LAK gives La2B3Cl in P-6m2, no. 187 (crystal structure from r2SCAN) a product ρλ of resistivity and mean free path (constant mean free path, along a) of 47.2 ×10⁻¹⁶ Ω m², a product ρλ of resistivity and mean free path (constant mean free path, along c) of 34.1 ×10⁻¹⁶ Ω m² and a product ρλ of resistivity and mean free path (constant mean free path, from the conductivity's mean over directions) of 41.8 ×10⁻¹⁶ Ω m².